Computed values

formula  symmetry  system  functional  result  measured
Ge3NO4F3  R3  -  r2SCAN+rVV10  density 3.414 g/cm³; mean distance to the nearest neighbour 1.629 Å; lattice constant a 10.84 Å; lattice constant c 5.058 Å; mean distance from the N site to its 4 nearest neighbours 1.561 Å  -
La2Pd4Al3Si  P-4m2  -  DFT (r2SCAN)  density 6.965 g/cm³; mean distance to the nearest neighbour 2.676 Å; lattice constant a 4.384 Å; lattice constant c 10.08 Å; mean distance from the Al site to its first shell of neighbours 2.525 Å  -
Zr2CrWN4  C2/m  -  DFT (r2SCAN)  density 9.154 g/cm³; mean distance to the nearest neighbour 2.154 Å; lattice constant a 9.857 Å; lattice constant b 3.139 Å; lattice constant c 5.689 Å; β of the conventional cell 102.1 °  -
BaSrPt2O6  P3m1  -  DFT (r2SCAN)  density 7.768 g/cm³; mean distance to the nearest neighbour 2.154 Å; lattice constant a 5.616 Å; lattice constant c 5.565 Å; mean distance from the Pt site to its 6 nearest neighbours 2.037 Å  -
MnIn  P4/mmm  -  DFT (r2SCAN)  density 7.628 g/cm³; mean distance to the nearest neighbour 2.943 Å; lattice constant a 3.022 Å; lattice constant c 4.046 Å; mean distance from the In site to its 12 nearest neighbours 2.969 Å  -
cubic KTO  -  -0.5% biaxial strain in the (110) plane  hybrid DFT (HSE06)  density 7.065 g/cm³; mean distance to the nearest neighbour 2.152 Å; shortest distance from Ta to its first shell of neighbours 1.984 Å; longest distance from Ta to its first shell of neighbours 1.992 Å; strain normal to the (110) plane 0.327 %  unstrained KTaO3 (perovskite, Pm-3m): density 6.97 g/cm³
LaSc6InN8  C2/m  -  DFT (r2SCAN)  density 5.229 g/cm³; mean distance to the nearest neighbour 2.228 Å; lattice constant a 10.40 Å; lattice constant b 4.693 Å; lattice constant c 9.219 Å; β of the conventional cell 116.2 °  -
Lu5SbBi4  I4/m  -  DFT (r2SCAN)  density 10.31 g/cm³; mean distance to the nearest neighbour 3.072 Å; lattice constant a 9.773 Å; lattice constant c 6.181 Å; mean distance from the Lu site to its 6 nearest neighbours 3.091 Å  -